Relaxed structures from a DFT study of As on Ga's site next to Mg on Ga's site in GaAs (F-43m)

They can include metastable forms, forms that only their symmetry keeps from distorting, and reference structures, such as a clean host or a free molecule. Many lattices were held, and may come from another functional. Learned potentials proposed many of the starting structures, and made any amorphous part.

A supercell with the defect (109 As, 106 Ga and 1 Mg atoms, charge -1), relaxed in r2SCAN:
216
Lattice="0 0 -17.0037 17.0042 0 0 0 -17.0043 0" pbc="T T T"
Ga 14.212 -14.169 -16.955
Ga 0.004 -11.324 -17
Ga 11.313 -5.69 -17.002
Ga 14.078 -2.889 -17
Ga 11.316 -0.036 -16.993
As 0.085 -0.024 -16.919
As 7.083 -15.586 -15.588
As 12.741 -15.591 -15.588
As 9.917 -12.753 -15.588
As 4.284 -12.719 -15.58
As 15.588 -12.713 -15.557
As 1.42 -9.912 -15.584
As 7.09 -9.909 -15.584
As 12.749 -9.916 -15.587
As 4.245 -7.079 -15.588
As 9.904 -7.093 -15.582
As 15.585 -7.083 -15.589
As 12.717 -4.304 -15.56
As 1.4 -4.228 -15.604
As 7.075 -4.249 -15.587
As 4.229 -1.406 -15.603
As 9.892 -1.42 -15.564
As 1.511 -15.417 -15.493
As 15.422 -1.49 -15.521
Ga 2.842 -16.976 -14.162
Ga 5.673 -14.166 -14.168
Ga 11.333 -14.172 -14.172
Ga 2.837 -11.329 -14.167
Ga 8.503 -11.335 -14.171
Ga 14.162 -11.314 -14.152
Ga 5.664 -8.496 -14.172
Ga 11.33 -8.503 -14.169
Ga 17.001 -8.497 -14.17
Ga 2.819 -5.651 -14.185
Ga 8.493 -5.666 -14.17
Ga 14.162 -5.685 -14.157
Ga 5.65 -2.825 -14.182
Ga 11.325 -2.84 -14.166
Ga 16.964 -2.83 -14.177
Ga 8.488 0 -14.158
Ga 14.113 -17.002 -14.132
Ga 16.994 -14.11 -14.122
As 15.581 -15.585 -12.754
As 7.087 -12.751 -12.75
As 12.749 -12.752 -12.752
As 4.252 -9.914 -12.752
As 9.917 -9.92 -12.75
As 1.416 -7.079 -12.759
As 7.081 -7.083 -12.753
As 4.243 -4.247 -12.761
As 1.401 -1.406 -12.775
As 7.072 -1.418 -12.753
As 4.262 -15.581 -12.742
As 9.915 -15.587 -12.749
As 1.424 -12.719 -12.72
As 15.588 -9.91 -12.744
As 12.747 -7.095 -12.744
As 9.91 -4.255 -12.75
As 15.581 -4.261 -12.745
As 12.718 -1.423 -12.722
Ga 2.822 -2.825 -11.354
Ga 5.673 -17.001 -11.331
Ga 17 -17.002 -11.337
Ga 2.835 -14.166 -11.33
Ga 8.503 -14.168 -11.333
Ga 14.167 -14.169 -11.332
Ga 0 -11.319 -11.314
Ga 5.668 -11.334 -11.336
Ga 11.334 -11.338 -11.332
Ga 2.832 -8.496 -11.34
Ga 8.5 -8.501 -11.336
Ga 14.166 -8.504 -11.331
Ga 5.663 -5.664 -11.341
Ga 11.331 -5.668 -11.334
Ga 17 -5.674 -11.332
Ga 8.495 -2.835 -11.338
Ga 14.164 -2.838 -11.331
Ga 11.317 -0.002 -11.314
As 1.416 -15.586 -9.921
As 7.085 -15.585 -9.919
As 12.75 -15.587 -9.916
As 4.253 -12.751 -9.916
As 9.919 -12.753 -9.916
As 15.585 -12.751 -9.917
As 1.42 -9.909 -9.914
As 7.085 -9.919 -9.919
As 12.751 -9.918 -9.919
As 4.251 -7.083 -9.923
As 9.917 -7.087 -9.918
As 15.587 -7.097 -9.919
As 7.082 -4.253 -9.922
As 12.749 -4.255 -9.916
As 1.417 -4.249 -9.929
As 4.251 -1.419 -9.932
As 9.906 -1.422 -9.913
As 15.584 -1.417 -9.92
Ga 5.671 -14.168 -8.501
Ga 11.337 -14.17 -8.495
Ga 16.997 -14.176 -8.497
Ga 2.833 -11.335 -8.501
Ga 8.504 -11.337 -8.5
Ga 14.167 -11.332 -8.504
Ga 0 -8.51 -8.496
Ga 5.668 -8.501 -8.504
Ga 11.335 -8.504 -8.499
Ga 2.833 -5.666 -8.511
Ga 8.502 -5.667 -8.502
Ga 14.168 -5.684 -8.512
Ga 0 -2.839 -8.507
Ga 5.666 -2.835 -8.509
Ga 11.338 -2.83 -8.496
Ga 2.846 0 -8.516
Ga 8.499 0.002 -8.505
Ga 14.169 -0.001 -8.494
As 4.254 -15.587 -7.089
As 9.911 -15.59 -7.093
As 15.586 -15.589 -7.079
As 1.416 -12.753 -7.087
As 7.088 -12.754 -7.085
As 12.757 -12.742 -7.093
As 4.254 -9.92 -7.087
As 9.92 -9.921 -7.084
As 15.589 -9.927 -7.078
As 1.421 -7.093 -7.1
As 7.086 -7.087 -7.087
As 12.752 -7.09 -7.083
As 4.254 -4.255 -7.094
As 9.92 -4.254 -7.084
As 15.586 -4.277 -7.111
As 1.44 -1.42 -7.112
As 7.091 -1.422 -7.098
As 12.751 -1.418 -7.08
Ga 11.34 -16.977 -5.664
Ga 2.832 -14.172 -5.671
Ga 8.509 -14.17 -5.667
Ga 14.145 -14.173 -5.665
Ga 17 -11.353 -5.654
Ga 5.672 -11.338 -5.67
Ga 11.338 -11.341 -5.666
Ga 2.835 -8.503 -5.675
Ga 8.505 -8.504 -5.669
Ga 14.17 -8.51 -5.664
Ga 0.002 -5.69 -5.69
Ga 5.67 -5.668 -5.673
Ga 11.342 -5.666 -5.662
Ga 2.838 -2.84 -5.679
Ga 8.508 -2.83 -5.667
Ga 14.196 -2.85 -5.689
Ga 0.011 -0.036 -5.688
Ga 5.69 -0.002 -5.687
As 1.416 -15.591 -4.263
As 7.088 -15.587 -4.254
As 12.732 -15.56 -4.272
As 4.252 -12.752 -4.255
As 1.417 -9.916 -4.255
As 7.085 -9.918 -4.253
As 4.26 -7.094 -4.257
As 9.921 -7.09 -4.252
As 15.584 -7.085 -4.254
As 1.444 -4.304 -4.287
As 7.088 -4.255 -4.255
As 12.751 -4.243 -4.253
As 15.636 -1.474 -4.319
As 4.281 -1.423 -4.286
As 9.924 -1.418 -4.253
As 15.596 -12.782 -4.232
As 9.912 -12.742 -4.247
As 12.758 -9.93 -4.247
Ga 2.872 -17.002 -2.891
Ga 11.339 -14.173 -2.86
Ga 0.003 -2.889 -2.926
Ga 0.049 -14.169 -2.792
Ga 5.672 -14.169 -2.838
Ga 14.177 -11.356 -2.827
Ga 2.852 -11.314 -2.842
Ga 8.5 -11.332 -2.837
Ga 5.673 -8.504 -2.838
Ga 11.34 -8.51 -2.835
Ga 17.002 -8.5 -2.837
Ga 2.847 -5.685 -2.842
Ga 8.492 -5.684 -2.836
Ga 14.167 -5.661 -2.837
Ga 5.673 -2.837 -2.84
Ga 11.315 -2.85 -2.809
Ga 8.51 -0.001 -2.836
Mg 14.196 -0.04 -2.808
As 1.483 -1.49 -1.582
As 4.25 -15.585 -1.423
As 9.925 -15.589 -1.418
As 7.087 -12.751 -1.419
As 12.772 -12.782 -1.408
As 1.447 -12.713 -1.417
As 4.26 -9.91 -1.416
As 9.926 -9.927 -1.416
As 15.586 -9.918 -1.418
As 1.415 -7.083 -1.419
As 7.085 -7.097 -1.417
As 12.75 -7.085 -1.42
As 4.259 -4.261 -1.423
As 9.893 -4.277 -1.418
As 15.58 -4.239 -1.424
As 12.686 -1.474 -1.368
As 7.084 -1.417 -1.42
As 15.661 -15.549 -1.343
Ga 5.667 -17.002 -0.005
Ga 8.507 -14.176 -0.007
Ga 2.882 -14.11 -0.01
Ga 11.351 -11.353 -0.004
Ga 5.69 -11.319 0
Ga 2.833 -8.497 -0.003
Ga 8.508 -8.51 0
Ga 14.167 -8.5 -0.002
Ga 5.672 -5.674 -0.005
Ga 16.992 -5.658 -0.012
Ga 2.827 -2.83 -0.04
Ga 8.497 -2.839 0
